Computed values

Pt1 S6 Sn1 Ti1 [No. 156] | r²SCAN+rVV10 | volume: 20.5 Å³/atom
Mn2 Mo1 N1 [No. 166] | r²SCAN (remark: not the ground state; doubtful: it includes the strain energy of another functional's geometry) | energy relative to the P-6m2 structure: -179.8 meV/atom
TiO2 [P63/mmc], at 8 GPa | GGA-PBEsol | lattice constant a: 5.767 Å | lattice constant c: 9.380 Å | density: 1.964 g/cm³ | mean distance to the nearest neighbour: 1.763 Å | shortest distance from O to its first shell of neighbours: 1.763 Å | longest distance from O to its first shell of neighbours: 1.764 Å [observed: TiO2 (phase not stated) at ambient pressure: density = 4.25 g/cm³ (theoretical density)]
La1 Ni1 O2 [No. 123], under uniaxial strain of +2.4% in the [001] direction, other dimensions fixed | optPBE-vdW (remark: doubtful) | energy relative to the unstrained cell: 5.270 meV/atom | uniaxial stress, positive in tension: 5.488 GPa
ordered Ba0.5Sr0.5SbO3 [No. 8] | LAK | onset of strong absorption (10 per μm): 2.314 eV | reflectance at 589 nm: 23.55 % | refractive index at 589 nm: 2.886 | extinction coefficient at 589 nm: 0.018 | refractive index at 193 nm: 2.247 | extinction coefficient at 193 nm: 0.612
ordered Cs0.5K0.5PbAs [No. 156] | GGA-PBEsol | electron effective mass: 0.78 m_e
Co1 I3 [No. 12], -1.6% uniaxial deformation along [010] | SCAN0 | computed band gap: 2.46 eV
Hf2 S5 Sn1 Te1 [No. 156] | r²SCAN+D3(BJ) | volume: 23.4 Å³/atom